First-principles data

[transition-state theory on rev-vdW-DF2//r2SCAN+rVV10] amorphous HfO2 with 6.7×10¹⁴ OH/cm², reaction O-H* + HfCp(NMe2)3 → O-Hf(C5H5)(NMe2)2* + HNMe2 (HfCp(NMe2)3 = (cyclopentadienyl)tris(dimethylamido)hafnium) at a full inhibitor layer of benzotriazole (bound by benzotriazole + OH* → C6H4N3* + H2O; 4.2 per nm²), 1.19 nm² surface unit cell, gas-phase pressure of 10 Pa (remark: not checked against measurements; a surface atom is drawn up, over an unknown barrier; from a constrained structure, not a true saddle; one patch of a glass that a learned potential made; with estimated vibrations): common logarithm of the forward reaction rate coefficient (per second, from the adsorbed state) at 250 °C = -34.2
[transition-state theory on optB88-vdW//r2SCAN+rVV10] O-terminated TiN(111) (a complete O layer on the sites of the next N layer, H on a third of the O) carrying the product of O-H* + WCl5 → O-WCl4* + HCl, reaction WCl4* + H2 → WHCl3* + HCl, 0.93 nm² surface unit cell, gas-phase pressure of 10 Pa (remark: not checked against measurements; a lower path may exist; the precursor's own reaction is doubtful): Arrhenius activation energy at 250 °C, relative to the adsorbed state = 0.98 eV, common logarithm of the forward reaction rate coefficient (per second, from the adsorbed state) at 250 °C = 3.4, log10(k_rev/s⁻¹) at 250 °C = 12.3, log10 of the reaction probability at 250 °C = -13.5
[rev-vdW-DF2//r2SCAN+rVV10] pristine W(110), reaction Hf(NMe2)4 → C8H23HfN4* + H* (by C-H scission; Hf(NMe2)4 = tetrakis(dimethylamido)hafnium) at a full inhibitor layer of CF3C2H4SH (bound by CF3C2H4SH → C3H4SF3* + ½ H2; 6.1 per nm²), less one molecule per cell,, simulation cell cross-section 1.48 nm² (remark: not checked against measurements; the reference layer relaxed to a lower form): ΔETS (vs. separated reactants) = 2.27 eV, ΔE‡ (from the adsorbed state) = 2.76 eV, ΔETS = ETS(with inhibitor) − ETS(without inhibitor), best site on each surface = 5.31 eV, reaction energy to the adsorbed products, relative to the separated reactants = 0.63 eV
[r2SCAN+rVV10] bare Cu(111), reaction Ru(EtCp)2 → C14H17Ru* + H* (by C-H scission; Ru(EtCp)2 = bis(ethylcyclopentadienyl)ruthenium) at a full inhibitor layer of butyl(dimethylamino)dimethylsilane (bound by SiMe2(nBu)(NMe2) → SiC8H20N* + ½ H2; 1.3 per nm²), 1.48 nm² cell (remark: not checked against measurements): reaction energy to the adsorbed products, relative to the separated reactants = -0.30 eV
[transition-state theory on optB88-vdW//r2SCAN+rVV10] β-phase Si3N4 (0001) facet with areal densities [Cl] = 6.0 nm⁻² and [NH] = 6.0 nm⁻², reaction N-H* + RuO4 → N-RuO3(OH)*, 1.50 nm² surface unit cell, gas-phase pressure of 10 Pa (remark: r2SCAN+rVV10 missed its lab check on sticking probabilities; the product can fall back, so it assumes a further step that takes 1 s; with estimated vibrations): log10 of the net rate per site in s⁻¹ at 150 °C, ignoring competing reactions = -43.9, log10 of the net rate per site in s⁻¹ at 250 °C, ignoring competing reactions = -37.8, log10 of the net rate per site in s⁻¹ at 350 °C, ignoring competing reactions = -33.6, log10 of the net rate per site in s⁻¹ at 450 °C, ignoring competing reactions = -30.6
[HSE06-D3(BJ)//r2SCAN+rVV10] amorphous SiO2 with 4.1×10¹⁴ OH/cm², reaction O-[C3H9Si]* + Si(OH)(OtBu)3 → O-Si(OtBu)3* + [C3H9Si]OH (Si(OH)(OtBu)3 = tris(tert-butoxy)(hydroxy)silane) at a full inhibitor layer of (dimethylamino)trimethylsilane (bound by SiMe3(NMe2) + H* → SiC3H9* + C2H7N; 2.8 per nm²), simulation cell cross-section 1.45 nm² (remark: not checked against measurements; from a constrained structure, not a true saddle; one patch of a glass that a learned potential made; the slab has a lower form): ΔETS (vs. separated reactants) = 3.09 eV, ΔE‡ (from the adsorbed state) = 3.89 eV
[rev-vdW-DF2//r2SCAN+rVV10] pristine Ru(0001), reaction Ru(acac)3 → C15H20O6Ru* + H* (by C-H scission; Ru(acac)3 = tris(acetylacetonato)ruthenium), simulation cell cross-section 1.57 nm² (remark: r2SCAN+rVV10 missed its lab check on barriers; crowded by its periodic images; the adsorbed molecule has a nearly broken bond): ΔE‡ (from the adsorbed state) = 1.13 eV
[transition-state theory on HSE06-D3(BJ)//r2SCAN+rVV10] Si0.5Ge0.5(100)-(2×1), with one H on each dimer atom, SiH3Cl adsorbed, 1.22 nm² cell (remark: not checked against measurements; one random arrangement of the alloy): 150 °C rate constant for desorption as the intact molecule, as log10(k/s⁻¹) = 11.7, 250 °C rate constant for desorption as the intact molecule, as log10(k/s⁻¹) = 12.3, 350 °C rate constant for desorption as the intact molecule, as log10(k/s⁻¹) = 12.8, 450 °C rate constant for desorption as the intact molecule, as log10(k/s⁻¹) = 13.1
[transition-state theory on rev-vdW-DF2//r2SCAN+rVV10] clean NiSi(010) facet (space group No. 62 in the Pnma setting, shortest lattice vector b), reaction Hf(NMe2)4 → C8H23HfN4* + H* (by C-H scission; Hf(NMe2)4 = tetrakis(dimethylamido)hafnium) at a full inhibitor layer of butanethiol (bound by BuSH → C4H9S* + H*; 4.4 per nm²), less one molecule per cell,, 1.13 nm² surface unit cell, gas-phase pressure of 10 Pa (remark: not checked against measurements; crowded by its periodic images; the inhibitors move aside, over an unknown barrier; the reference layer relaxed to a lower form; the slab has a lower form; with estimated vibrations): common logarithm of the forward reaction rate coefficient (per second, from the adsorbed state) at 250 °C = -11.0
[rev-vdW-DF2//r2SCAN+rVV10] bare Mo(110), reaction [C8H18O3P]* + Mo(CO)6 → [C8H18O3P]Mo(CO)5* + CO at a full inhibitor layer of octylphosphonic acid (bound by OctPO3H2 → PC8H18O3* + ½ H2; 5.9 per nm²), 1.54 nm² cell (remark: not checked against measurements; from a constrained structure, not a true saddle): ΔETS (vs. separated reactants) = 11.95 eV, ΔE‡ (from the adsorbed state) = 12.25 eV